Simulation summary

CsFeSiO<sub>4</sub> in F-43m | r²SCAN+U | net moment 0.00 μB/atom